| Crystal | Case | Method | Remark | Result |
|---|---|---|---|---|
| non-crystalline In-Zn oxide of metal composition In:Zn = 1:3 | Zn atom (bonded to 4 O; 3.10 Å from the defect) at an O vacancy holding two H (charge +2; as one H on metal and a hydroxyl; the missing O was bonded to 2 In and 2 Zn; nearest metals Zn at 1.8 Å, Zn at 2.3 Å, In at 2.5 Å, In at 2.6 Å and Zn at 2.8 Å) | HSE06 on r2SCAN geometries | such values missed their lab check; a learned potential made the glass | ⁶⁷Zn quadrupole coupling C_Q (eQV_zz/h) 17.3 MHz |
| amorphous InGaZnO4 | Zn atom (neighbours O at 1.94, 1.95, 1.95 and 2.26 Å; nearest metal Zn at 3.15 Å; 2.22 Å from the defect) at an O vacancy (charge +2; the missing O was bonded to 2 Ga and 1 Zn; nearest metals Ga at 2.1 Å, Zn at 2.2 Å, Ga at 2.6 Å, Zn at 3.0 Å and In at 3.2 Å) | r2SCAN meta-GGA | such values missed their lab check; a learned potential made the glass | ⁶⁷Zn quadrupole coupling C_Q (eQV_zz/h) 27.6 MHz; asymmetry parameter of the nuclear quadrupole interaction 0.06 |
| amorphous In-Ga-Zn-O (In:Ga:Zn = 3:1:2) | Zn atom (bonded to 4 O; 2.34 Å from the defect) at interstitial H (charge -1; as H on metal; nearest metals In at 1.8 Å, Ga at 2.2 Å, Zn at 2.3 Å, In at 3.1 Å and In at 3.3 Å) | LAK on r2SCAN geometries | such values missed their lab check; a learned potential made the glass; usually not the lowest form at this charge | ⁶⁷Zn quadrupole coupling C_Q (eQV_zz/h) 13.9 MHz |
| amorphous In-Ga-Zn-O (In:Ga:Zn = 5:1:3) | Zn atom (neighbours O at 1.90, 1.94, 1.99 and 2.02 Å; nearest metal Zn at 2.95 Å; 2.53 Å from the defect) at interstitial H (charge +1; as a hydroxyl; nearest metals Ga at 2.4 Å, Zn at 2.5 Å, Zn at 2.6 Å, Zn at 3.1 Å and Ga at 3.2 Å) | LAK on r2SCAN geometries | such values missed their lab check; a learned potential made the glass; includes a lasting rearrangement of the glass; the sign means little, as η is near 1 | ⁶⁷Zn quadrupole coupling C_Q (eQV_zz/h) -18.8 MHz; asymmetry parameter of the nuclear quadrupole interaction 0.98 |